{"compound": "amorphous InGaZnO4 with a low mass density of 4.75 g cm⁻³", "system": "Zn atom (bonded to 4 O; 3.43 Å from the defect) at interstitial H (charge -1; as a hydroxyl; nearest metals Zn at 2.5 Å, In at 2.6 Å, Zn at 2.6 Å, In at 3.0 Å and Zn at 3.0 Å)", "method": "r2SCAN meta-GGA", "remark": "such values missed their lab check; a learned potential made the glass; it may ionize in a larger cell; metals trap two of the electrons, and in HSE06 such forms are almost never as stable as charge +1", "⁶⁷Zn NMR quadrupolar coupling parameter C_Q [MHz]": 36.8, "ηQ": 0.37}